Calculated properties

Calculations on tetragonal Ta2Au (I4/mmm, tetragonal) with DFT-r2SCAN yield a wavelength of the reflectance dip of 550 nm and a reflectance at the local minimum of the reflection spectrum of 55 %.

Calculations on orthorhombic GST415 (Ge4SbTe5) (Immm, orthorhombic) with r²SCAN+rVV10 yield an imaginary part of the dielectric constant due to interband transitions at 3 eV of 8.7 and an imaginary part of the dielectric constant due to interband transitions at 5 eV of 1.3.

With r²SCAN+rVV10, we obtain for monoclinic Na2PaU2S6 (C2/m, monoclinic) a modulus of the Pa atomic spin moment with SO coupling of 0.90 μB, a modulus of the U atomic spin moment with SO coupling of 2.31 μB and a spin contribution to the total magnetic moment with SOC of 6.72 μB per formula unit.

With DFT-r2SCAN, we obtain for Na2AcOsO6 (P21/c) an Os–O nearest-neighbor distance of 1.88 Å, a Na–O nearest-neighbor distance of 2.32 Å and an Ac–O nearest-neighbor distance of 2.41 Å.

Calculations on monoclinic Tl3Cr2SbSe6 (C2/m, monoclinic) with r²SCAN+rVV10 yield an avg. Bader vol. (Tl) of 28.8 Å³, an avg. Bader vol. (Cr) of 11.2 Å³, an avg. Bader vol. (Sb) of 20.8 Å³ and an avg. Bader vol. (Se) of 27.7 Å³.

Calculations on Sc4PtAu3 (Pmm2) with DFT-r2SCAN yield a bandwidth of hyperbolic dispersion of 0.00 eV and an average interband dielectric loss factor ε″ over the 800–2500 nm band of 41.

Calculations on rhombohedral Ta4Mo3 (R-3m, rhombohedral) with DFT-r2SCAN yield a shear modulus of elasticity of 70.6 GPa, a Young's modulus of elasticity of 192 GPa, a Poisson's ratio of 0.36, a calculated density of 14.3 g/cm^3, a bulk modulus of elasticity of 233 GPa and a Ranganathan–Ostoja-Starzewski anisotropy index of 1.0.

Calculations on Pd7GaAs2 (I4/mmm) with DFT-r2SCAN yield a real part ε1 of the complex permittivity for 633 nm light of -8.6 and an ε″(633 nm) of 23.

Calculations on hexagonal Hf2PdP2 (P6_3/mmc, hexagonal) with DFT-r2SCAN yield a plasma frequency of 2.74 eV, a root-mean-square Fermi velocity of 5.01 ×10⁵ m/s, a resistivity–mean free path product (ρλ) of 39.3 ×10⁻¹⁶ Ω m², a lowest plasma frequency ωp of 2.61 eV, a largest principal value of ωp of 2.80 eV and a best-axis ρλ of 37.3 ×10⁻¹⁶ Ω m².

With DFT-r2SCAN, we obtain for Au2CuAl (Cm) a mean net atomic charge of Au from Bader analysis of -0.96 e, a mean net atomic charge of Cu from Bader analysis of 0.07 e and a mean net atomic charge of Al from Bader analysis of 1.85 e.

Calculations on triclinic CoS6F2 (P-1, triclinic) with r²SCAN+rVV10 yield a Co 3d electron count per atom (filled states) of 7.2, a band center ε_3d − E_VBM of occupied Co states of -2.53 eV, a S 3p electron count per atom (filled states) of 3.7, a band center ε_3p − E_VBM of occupied S states of -3.74 eV, a F 2p electron count per atom (filled states) of 5.7 and a band center ε_2p − E_VBM of occupied F states of -4.02 eV.

Calculations on Zn8Ga (I4/mmm) with DFT-r2SCAN yield a real part ε1 of the complex permittivity for 633 nm light of -36 and an ε″(633 nm) of 5.7.